Compound  Space group  Case  Functional  Remark  Result  experimental value
Mn2SnS6  C2/m  -  HSE06  -  magnetic moment 0.67 μB/atom  -
WCr3Al2C2  P3m1  -  PET-OMat-S (machine-learned potential)  -  formation energy -0.16 eV/atom  -
Rb2HgGeSe4  I-42m  (001) surface, 13.8 Å film  PBEsol  -  surface energy 0.60 J/m2  -
Mg2Hf2Ti  I4/mmm  -  HSE06  -  density of states within about 0.2 eV of the Fermi level 0.507 states/eV per atom  -
(11-20)-oriented ordered CrW0.5Mo0.5N2 surface  P-6m2  4.2 Å film  HSE06  doubtful: the cells may be in different spin or electronic states, so their differences needn't come from the stated change  work function 4.01 eV  -
Co3Pd2Ni3  P3m1  Ag_Ni defect (site 3 of 3), 16.7% Ag  PBEsol  -  density of states within about 0.4 eV of the Fermi level 1.173 states/eV per atom; spin polarisation near the Fermi level -67.12 %; net spin moment of the cell 15.02 μB; largest spin moment on one atom 1.861 μB  -
YVOSe2  C2/m  neutral Va_Y defect, 30-atom cell  PBEsol  -  density of states within about 0.4 eV of the Fermi level 0.531 states/eV per atom; spin polarisation near the Fermi level 86.21 %; net spin moment of the cell 9.144 μB; largest spin moment on one atom 1.593 μB  -
Bi2VSbO8  I-4  -  HSEsol+SOC  -  electron effective mass 0.91 m_e  -
Bi2MoO6  P42/mnm  Sb substituting for Bi, 1 in 8  r2SCAN  doubtful  lattice constant c 10.44 Å  -
Ag3In2Sn2  C2/m  -  PBEsol  -  density of states within about 0.2 eV of the Fermi level 0.323 states/eV per atom; shear modulus (Hill average) 10.12 GPa; Young's modulus (Hill average) 28.81 GPa; Poisson's ratio (Hill average) 0.424; longitudinal speed of sound in a polycrystal 3.024 km/s; transverse speed of sound in a polycrystal 1.099 km/s  -
Ruddlesden–Popper Sr3V2O7  -  -  r2SCAN  -  lattice constant a 3.813 Å; lattice constant c 20.25 Å; density 5.378 g/cm³; mean distance to the nearest neighbour 2.082 Å; mean distance from Sr to its 9 nearest neighbours 2.666 Å  a = 3.839, c = 20.25 Å (tetragonal, polycrystal, powder X-ray diffraction)
Ba2LaNbO6  C2/m  -  HSE06  -  calculated widest gap near the Fermi level 4.613 eV; calculated gap between filled and empty levels 4.613 eV  -